First-principles data

Formula & Space group & System & Method & Remark & Result \\
\hline
amorphous In-Ga-Zn oxide (In:Ga:Zn = 1:1:2) & - & Ga atom (neighbours O at 1.82, 1.82, 1.86 and 1.88 Å; nearest metal In at 2.95 Å), defect-free, quenched sample 7 & LAK ΔSCF on r²SCAN geometries & not checked against measurements; a learned potential made the glass & Ga 2p core-level shift (CLS) from the mean Ga binding energy in the pristine film -0.14 eV \\
CH3CH2OH* → CH2CH2OH* + H* on Ru(0001) at a p-cymene precoverage of 0.6 nm⁻² & - & 1.59 nm² cell, cymene: p-cymene & harmonic transition-state theory on RPBE//rev-vdW-DF2 & - & log10(kf/s⁻¹) at 200 °C 4.0; log10(kf/s⁻¹) at 300 °C 5.4; log10(kf/s⁻¹) at 400 °C 6.4; log10(k_rev/s⁻¹) at 300 °C, per site at unit coverages 7.1 \\
4H-carborundum & - & Nb dopant on a Si site (Nb_Si), neutral defect with 1 unpaired electron, at the Si k site of the 4H polytype & HSE06 & rough, as its electronic state depends on the k-points; the force constants are rough & on-site force constant of Nb along the softest direction 16.5 eV/Å²; intermediate principal on-site spring constant k_mid of niobium 19.0 eV/Å²; on-site force constant of Nb along the stiffest direction 34.0 eV/Å² \\
amorphous In-Zn oxide (In:Zn = 1:5) & - & Zn atom (bonded to 4 O; to 5 O without the defect; 2.46 Å from the defect) at an O vacancy (charge +2; the missing O was bonded to 4 Zn; nearest metals Zn at 2.0 Å, Zn at 2.1 Å, Zn at 2.3 Å, Zn at 2.5 Å and Zn at 3.3 Å) & r²SCAN & such values missed their lab check; a learned potential made the glass; includes a lasting rearrangement of the glass & ⁶⁷Zn quadrupole coupling constant (C_Q) 41.0 MHz; asymmetry parameter η of the electric field gradient tensor 0.10 \\
o-hafnium(IV) oxide & Pca21, No. 29 & C dopant on an O site (C_O), charge +3, at a 4-fold site of O, C1 symmetry, local vibrational mode: the 2nd highest of 2, an asymmetric O-C-O stretch & r²SCAN & its lab check passed, but had no case like this & harmonic isotope shift ν(¹³C) − ν(¹²C) for substitution of the defect C atom -25.0 cm-1; Δω_harm (¹⁶O → ¹⁸O at an O site 1.40 Å from the defect C) -12.8 cm-1 \\
HfS2 monolayer on a polar CuInP2Se6 monolayer & - & √3×√3-on-1×1 stacking rotated by 30°, strain put on the polar layer, its polarization switched from pointing away from HfS2 to pointing toward it & rev-vdW-DF2 & not checked against measurements; rough, as the gap is nearly or fully closed & change in the vacuum electrostatic potential offset V_top − V_bottom 0.605 V; change in valence band offset (HfS2 VBM minus polar-layer VBM) -0.265 eV; change in the conduction band discontinuity ΔEc (HfS2 minus polar layer) -0.272 eV; variation of the average electric potential at the HfS2 atomic positions, measured from the corresponding polar-layer average 0.275 V \\
cluster of 4 In atoms on Rh(111) & - & lowest-energy 3D or upright configuration & PBEsol & - & d_min(In-In) in the cluster 3.02 Å; closest contact with a surface Rh atom 2.59 Å; net atomic charge summed over the cluster, Bader method 1.18 e; cluster-projected net spin moment, Hirshfeld scheme 0.0 Bohr magnetons; binding energy of the cluster to the surface, relative to the free cluster in the same frozen geometry (positive if bound) 8.89 eV \\
the aqueous cleavage of the Ga-P bond of Ga(OH)2(H2O)-PH2 (a cluster model of GaP) by H3PO4 & - & 2 further explicit waters, etchant at 1 mol/L, a path on which the metal first binds the new group & LC-ωPBE-D3(BJ)/SMD//B3LYP-D4 & this method missed its lab check; the metal has fewer neighbors than in many solids, so may react far more easily than its film; the metal may hold too few waters; ωB97M-V's barriers on metals are below measured ones & ΔG‡(25 °C, largest rise from reactants or any earlier minimum) 51.6 kJ mol⁻¹; common logarithm of the transition-state theory (TST) rate per bond per second in 1 molar etchant at 25 °C 3.7 \\